First-principles data

transition-state theory on HSE06-D3(BJ)//r2SCAN+rVV10 predicts that the reaction [CH2O3S]H* + RuO4 → [CH2O3S]ORuO2(OH)* at a full inhibitor layer of methanesulfonic acid (bound by MeSO3H + OH* → CH3SO3* + H2O; 0.7 per nm²) on methylated amorphous SiO₂ with 2.8 × 10¹⁴ Si-CH₃/cm² and 1.4 × 10¹⁴ OH/cm² (SiOCH model) (in-plane cell area 1.45 nm², pressure of the gas 10 Pa) (remark: not checked against measurements; an unconfirmed saddle; one patch of a glass that a learned potential made; the slab may have a lower form; with estimated vibrations) has a log₁₀ of the net reaction rate per surface site (s⁻¹) at 150 °C, side reactions ignored of -11.7, a log₁₀ of the net reaction rate per surface site (s⁻¹) at 250 °C, side reactions ignored of -9.4 and a log₁₀ of the net reaction rate per surface site (s⁻¹) at 350 °C, side reactions ignored of -7.8.